DFT results

| Crystal | Symmetry | System | Method | Result |
|---|---|---|---|---|
| Zr3S4Te2 | P3m1 | - | rev-vdW-DF2 | volume 25 Å³/atom |
| BaPbSn₂O₆ | Amm2 | +0.5% equibiaxial strain in (001) | r2SCAN | longest distance from Ba to its first shell of neighbours 3.107 Å; strain normal to the (001) plane -0.398 % |